PBE predicts that neutral V$_{Se}$ (next to 2 Bi and 4 Sc) in a sheet of BiSc$_{3}$Se$_{2}$Te$_{3}$S (20-atom cell, chemical potentials of the pure elements) has a formation enthalpy of 2.99 eV.
LDA gives neutral V$_{As}$ (next to 1 Al and 3 Ga) in Ga$_{4}$AlAs$_{5}$ (space group Imm2, No. 44) (30-atom cell, chemical potentials of the pure elements) (remark: doubtful: it includes the strain energy of another functional's geometry) a formation enthalpy of 3.66 eV.
AM05 gives neutral Si$_{Sn}$ (site 2 of 4) in Sn$_{2}$GeSi$_{5}$ (space group Cm, No. 8) (48-atom cell, chemical potentials of the pure elements) (remark: doubtful: it includes the strain energy of another functional's geometry) a formation enthalpy of -0.51 eV.
PBEsol+D3(BJ) predicts that neutral Se$_{i}$ in orthorhombic silicon diselenide (space group Ibam, No. 72) (biaxially strained by +1.5% in the (100) plane, supercell of 36 atoms, selenium-rich) (remark: doubtful: it includes the strain energy of another functional's geometry) has a formation enthalpy of 0.31 eV.
optB88-vdW gives a neutral C vacancy in α-Ta2C (space group P-3m1) (27-atom cell, C-rich) (remark: doubtful: it includes the strain energy of another functional's geometry) a formation enthalpy of 2.98 eV.
PBE+D3(BJ) gives neutral V$_{Mg}$ (site 2 of 2) in Mg$_{3}$CdF$_{8}$ (space group P2/m, No. 10) (24-atom cell, chemical potentials of the pure elements) a formation enthalpy of 12.83 eV.
SevenNet-0 (machine-learned potential) predicts that neutral V$_{Al}$ (site 4 of 10) in Al$_{10}$Sb$_{5}$PAs$_{4}$ (space group P1, No. 1) (40-atom cell, chemical potentials of the pure elements) has a formation enthalpy of 1.53 eV.
PET-OMAD-S (machine-learned potential) gives neutral V$_{Ta}$ (next to 6 Si, 2 Ta and 4 W) in Ta$_{2}$WTiSi$_{4}$ (space group Pmm2, No. 25) (32-atom cell, chemical potentials of the pure elements) a formation enthalpy of 2.11 eV.
PBE predicts that a neutral Zn interstitial in MgZn5O6 (space group Cm) (24-atom cell, from the pure elements) has a formation enthalpy of 3.63 eV.
PET-OMat-S (machine-learned potential) predicts that neutral W$_{i}$ in NbW$_{2}$MoS$_{8}$ (space group P$\bar{6}$m2, No. 187) (36-atom cell, chemical potentials of the pure elements) (remark: doubtful: it includes the strain energy of another functional's geometry) has a formation enthalpy of 2.86 eV.
PBEsol predicts that neutral V$_{Si}$ (7-fold site) in FePdSi$_{4}$ (space group R$\bar{3}$m, No. 166) (24-atom cell, chemical potentials of the pure elements) has a formation enthalpy of 1.51 eV.
PBE gives a neutral As vacancy in LiCrAsBr (space group P3m1) (36-atom cell, from the pure elements) a formation enthalpy of 1.96 eV.
PBEsol predicts that neutral As$_{In}$ in ZB indium arsenide (32-atom cell, In-rich growth conditions) has a formation enthalpy of 2.08 eV.
PET-OMat-S (machine-learned potential) predicts that neutral V$_{Ta}$ in TiTaCN (space group R3m, No. 160) (28-atom cell, chemical potentials of the pure elements) has a formation enthalpy of 2.86 eV.
PET-OMat-S (machine-learned potential) gives a neutral S vacancy in AuCrS2 (space group R-3m) (32-atom cell, from the pure elements) a formation enthalpy of 2.15 eV.
WC predicts that neutral V$_{S}$ (site 3 of 5) in Cd$_{3}$Be$_{3}$S$_{5}$Se (space group P3m1, No. 156) (36-atom cell, chemical potentials of the pure elements) (remark: doubtful: it includes the strain energy of another functional's geometry) has a formation enthalpy of 4.58 eV.